Simulation summary

crystal & space group & system & method & remark & result \\
\hline
cubic diamond (carbon) & - & C–Mg complex (C_{i}–Mg_{C}), in its lowest form at each charge & r²SCAN & - & V_rel (q = -1, EF = VBM) 19.7 Å³; V_rel (q = -1, EF = CBM) 18.9 Å³; lower bound over defect orientations of the formation energy change per unit tensile biaxial strain in the (001) plane, charge -1, Fermi level at VBM -1192 meV/%; biaxial strain coefficient of the defect formation energy ((001) plane, tensile positive), highest value over all orientations, charge state -1, Fermi energy at the valence-band edge -590 meV/%; dE_f/dε for uniaxial stress ∥ [110] (ε > 0 in tension, q = -1, EF = E_VBM, min. over orientations) -646 meV/%; upper limit over orientations of the formation energy vs. tensile strain slope, uniaxial stress along [110], charge -1, Fermi energy at the valence band edge -231 meV/% \\
wurtzite gallium nitride & - & Mn–As complex (Mn_{Ga}–As_{N}), in its lowest form at each charge & r²SCAN & not checked against measurements & defect relaxation volume for q = 0 16.7 Å³; formation energy sensitivity to equibiaxial tensile strain in the (001) plane for the defect with charge 0, ∂E_form/∂ε -430 meV/%; strain derivative of the defect formation energy under uniaxial tension along [100], charge state 0 -145 meV/% \\
AlCTi2 & P63/mmc & Ar hopping between interstitial positions, on the way Ar takes a site of Al and pushes that atom out, at the highest saddle for diffusion within the (001) plane, Ar next to 2 Ti and 3 Al, host Al displaced off the lattice sites & r²SCAN & rough, from a coarse k-mesh & Ω_rel 16.0 Å³ \\
wurtzite aluminum nitride & - & Hf–B complex (Hf_{Al}–B_{Al}), in its lowest form at each charge & r²SCAN & not checked against measurements & V_rel (q = +1, EF = VBM) -2.3 Å³; V_rel (q = +1, EF = CBM) 4.4 Å³; rate of change of the formation energy with equibiaxial tensile strain in (001), charge +1, Fermi level at the top of the valence band 93 meV/%; dE_f/dε for uniaxial stress ∥ [100] (ε > 0 in tension, q = +1, EF = E_VBM, min. over orientations) 21 meV/%; upper limit over orientations of the formation energy vs. tensile strain slope, uniaxial stress along [100], charge +1, Fermi energy at the valence band edge 41 meV/% \\
wurtzite zinc oxide & - & N–Li complex (N_{O}–Li_{Zn}), in its lowest form at each charge & DD-r2SCAN & not checked against measurements & V_rel (q = -1, EF = VBM) -0.8 Å³; V_rel (q = -1, EF = CBM) -3.3 Å³; rate of change of the formation energy with equibiaxial tensile strain in (001), charge -1, Fermi level at the top of the valence band -11 meV/%; dE_f/dε (uniaxial stress ∥ [100], tensile ε > 0, q = -1, EF = E_VBM) -3 meV/% \\
4H-silicon carbide & P63mc & vanadium incorporated on the Si sublattice complexed with Sc incorporated on the Si sublattice, in its lowest form at each charge & HSE06 & not checked against measurements & defect relaxation volume for q = 0 11.3 Å³; formation energy sensitivity to equibiaxial tensile strain in the (001) plane for the defect with charge 0, ∂E_form/∂ε -370 meV/%; strain derivative of the defect formation energy for uniaxial stress along [100] (tensile strain positive), charge state 0, minimum over defect orientations -151 meV/%; strain derivative of the defect formation energy for uniaxial stress along [100] (tensile strain positive), charge state 0, maximum over defect orientations -136 meV/% \\
zinc-blende gallium antimonide & F-43m & Ga on the Sb site, in its lowest form at each charge & DD-r2SCAN & not checked against measurements & V_rel (q = -1, EF = VBM) -9.5 Å³; V_rel (q = -1, EF = CBM) -32.7 Å³; rate of change of the formation energy with equibiaxial tensile strain in (001), charge -1, Fermi level at the top of the valence band 37 meV/%; dE_f/dε for uniaxial stress ∥ [110] (ε > 0 in tension, q = -1, EF = E_VBM, min. over orientations) -3 meV/%; upper limit over orientations of the formation energy vs. tensile strain slope, uniaxial stress along [110], charge -1, Fermi energy at the valence band edge 39 meV/% \\
platinum & Fm-3m & vacancy-trapped argon, Ar next to 12 Pt & r²SCAN & run without spin, though r2SCAN would give the crystal moments; rough, from a coarse k-mesh & Ω_rel 6.7 Å³ \\
rutile germania & - & Tc incorporated on the Ge sublattice, in its lowest form at each charge & DD-r2SCAN & not checked against measurements & V_rel (q = +2, EF = VBM) 5.0 Å³; V_rel (q = +2, EF = CBM) 21.7 Å³ \\
diamond-cubic germanium & - & F–Al complex (F_{i}–Al_{Ge}), in its lowest form at each charge & DD-r2SCAN & - & defect relaxation volume for q = 0 18.0 Å³; formation energy sensitivity to equibiaxial tensile strain in the (001) plane for the defect with charge 0, ∂E_form/∂ε -108 meV/%; strain derivative of the defect formation energy for uniaxial stress along [110] (tensile strain positive), charge state 0, minimum over defect orientations -82 meV/%; strain derivative of the defect formation energy for uniaxial stress along [110] (tensile strain positive), charge state 0, maximum over defect orientations -24 meV/% \\
bixbyite yttria & - & vacancy–N complex (V_{O}–N_{O}), in the lowest form on its migration path & PBEsol & a rival form or path lies close; not checked against measurements & V_rel (q = -1, EF = VBM) 4.9 Å³; V_rel (q = -1, EF = CBM) 0.8 Å³ \\
Al3Os2 & I4/mmm & vacancy–N complex (V_{Al}–N_{i}), vacancy on the 2a Al site & r²SCAN & only metastable, as the same atoms are lower as a pair & point-defect relaxation volume from a 245-site supercell calculation 0.2 Å³; minimum interatomic distance between the defect atom and Al 1.89 angstrom; distance from the N defect atom to the center of the vacant site 1.56 angstrom; Q_Bader(N), defect atom -1.45 e \\
bixbyite In2O3 & Ia-3 & Sn on In's site next to interstitial O, in its lowest form at each charge & HSE06 & the pair may not be bound; not checked against measurements & V_rel (q = +2, EF = VBM) 9.7 Å³; V_rel (q = +2, EF = CBM) 21.5 Å³ \\
baddeleyite (zirconium dioxide) & - & Nb–Cl complex (Nb_{Zr}–Cl_{O}), in its lowest form at each charge & DD-r2SCAN & not checked against measurements & V_rel (q = +1, EF = VBM) -1.3 Å³; V_rel (q = +1, EF = CBM) -1.0 Å³ \\
tantalum nitride & P-6m2 & one S atom captured by the N monovacancy, S next to 6 Ta and 8 N & r²SCAN & rough, from a coarse k-mesh & Ω_rel 9.0 Å³ \\
sapphire (aluminum oxide) & - & F–Ca complex (F_{O}–Ca_{Al}), in its lowest form at each charge & DD-r2SCAN & not checked against measurements & V_rel (q = +1, EF = VBM) 13.0 Å³; V_rel (q = +1, EF = CBM) 21.1 Å³ \\